hybrid DFT (HSE06) run on triclinic Ba₇BiCu₄Ir₄O₂₄ in P1, No. 1 (remark: the magnetic order is undecided) finished: largest site-resolved magnetic moment = 1.20 μ_B, μ_0M_s = 0.02 T, lowest energy among non-FM spin configurations, referenced to FM = -3 meV per magnetic atom